At the r²SCAN+rVV10 level, BaSrPtGa [R3m] shows an unscreened Drude plasma energy of 3.28 eV, a smallest principal Drude plasma energy ħω_p of 2.35 eV, a lowest plasmon energy ħω_pl of 6.47 eV, a −Re(ε)/Im(ε) at a wavelength of 633 nm of 0.77, a percentage of solar radiation absorbed by an opaque slab of 43 % and a visible light transmission (VLT) through a 10 nm film of 48 %.
According to DFT-r2SCAN, Ga$_4$Rh$_5$Nb [No. 123] has an unscreened Drude plasma energy of 4.53 eV, a smallest principal Drude plasma energy ħω_p of 4.08 eV, a lowest plasmon energy ħω_pl of 20.36 eV, a percentage of solar radiation absorbed by an opaque slab of 44 %, a visible light transmission (VLT) through a 10 nm film of 24 % and a bandwidth of hyperbolic dispersion of 0.00 eV.
At the DFT-r2SCAN level, BaCaAl4 [P-3m1] shows an unscreened Drude plasma energy of 4.19 eV, a smallest principal Drude plasma energy ħω_p of 3.43 eV, a lowest plasmon energy ħω_pl of 11.72 eV, a −Re(ε)/Im(ε) at a wavelength of 633 nm of 0.40, a percentage of solar radiation absorbed by an opaque slab of 34 % and a visible light transmission (VLT) through a 10 nm film of 25 %.
According to DFT-r2SCAN, IrLa$_2$SrBa [No. 123] has an unscreened Drude plasma energy of 2.50 eV, a smallest principal Drude plasma energy ħω_p of 2.29 eV, a lowest plasmon energy ħω_pl of 9.74 eV, a −Re(ε)/Im(ε) at a wavelength of 633 nm of 0.07, a percentage of solar radiation absorbed by an opaque slab of 46 % and a visible light transmission (VLT) through a 10 nm film of 30 %.